dissociation of adsorbed N2H4 into adsorbed NH2NH and H on CO-precovered Mo(321) (9.0 CO per nm²), 1.11 nm² cell; rev-vdW-DF2 (remark: the layer has a lower arrangement that the search missed; counts from the reactant's rearranged layer; the search may have missed a lower arrangement of the layer); N-H distance in the transition state (breaking bond): 1.48 Å; magnitude of the transition state's imaginary frequency (rigid slab): 1285 cm-1; net Bader charge on the adsorbate in the transition state: -0.12 e; zero-point correction to the forward barrier: -0.21 eV
the reaction N2H4* → NH2NH* + H* on Rh(111) precovered with 1.3 hfac per nm², 1.57 nm² cell, hfac: hexafluoroacetylacetonate; rev-vdW-DF2; N-H distance in the transition state (breaking bond): 1.64 Å; magnitude of the transition state's imaginary frequency (rigid slab): 761 cm-1; net Bader charge on the adsorbate in the transition state: 0.09 e; zero-point correction to the forward barrier: -0.24 eV